crystal & case & functional & remark & ΔBE(O 1s) relative to the O mean in the defect-free film [eV] \\
\hline
InGaZnO₄ in the amorphous state & O atom (neighbours Zn at 1.89 Å (which has 4 O), Zn at 1.91 Å (3 O), In at 2.07 Å (5 O); 2.46 Å from the defect) at an O vacancy (charge 0; the missing O was bonded to 1 In, 1 Ga and 1 Zn; nearest metals In at 1.4 Å, Ga at 1.6 Å, Zn at 2.3 Å, Zn at 2.8 Å and Zn at 3.0 Å) & HSE06 ΔSCF on r²SCAN geometries & not checked against measurements; a learned potential made the glass & -0.18 \\